{"compound": "Ca2MnO4", "space_group": "Pbam", "system": "(010) surface, 4.6 Å film", "method": "HSE", "ionization potential [eV]": 5.2}
{"compound": "stannite CZGSe", "space_group": "I-42m, #121", "system": "point defect Al(Cu), on 1 of 10 sublattice sites", "method": "LDA", "remark": "doubtful: it includes the strain energy of another functional's geometry", "substitution energy [eV]": -0.1}
{"compound": "(11-20) BaSrPt surface", "space_group": "P3m1, #156", "system": "film 4.4 angstroms in thickness", "method": "r²SCAN", "ionization potential [eV]": 2.4}
{"compound": "Zr₃Co₂PdAl₃", "space_group": "P31m, #157", "system": "neutral point defect Pd(Zr), simulation box of 27 atoms", "method": "LDA", "density of states within about 0.4 eV of the Fermi level [states/eV per atom]": 0.676}